First-principles data

crystal & space group & functional & remark & result \\
\hline
PbHgSSe & P3m1 & PBEsol & doubtful & one-third of the trace of the high-frequency dielectric tensor 9.832; directionally averaged long-wavelength refractive index 3.136 \\
4H-germanium carbide & P6_3mc & LDA & - & one-third of the trace of the high-frequency dielectric tensor 8.007; directionally averaged long-wavelength refractive index 2.830; double refraction (n_e − n_o) 0.041 \\
YSc2InN4 & P2/m & PBEsol & doubtful & one-third of the trace of the high-frequency dielectric tensor 10.44; directionally averaged long-wavelength refractive index 3.231 \\
MgHgCdS3 & P3m1 & PBEsol & doubtful & one-third of the trace of the high-frequency dielectric tensor 6.873; directionally averaged long-wavelength refractive index 2.622 \\